- AlH(CH$_3$)$_2$* → AlH(CH$_3$)* + CH$_3$* on F-precovered, Al-terminated RuAl(100) (13.0 F/nm²), surface cell area 1.07 nm²: harmonic transition-state theory on rev-vdW-DF2 (remark: this method missed its lab check on clean surfaces' barriers; the barrier may be too high, as the path starts above the reactants' lowest state; the saddle has no imaginary mode on a rigid slab; the surface itself rearranges; the layer rearranges into a higher form than its reference, and a lower one may exist; any barrier to entering the layer is left out; the saddle is mainly another motion than the bond's breaking) common logarithm of the reaction probability per surface collision from the gas phase at 300 °C, layer blocking not included -3.7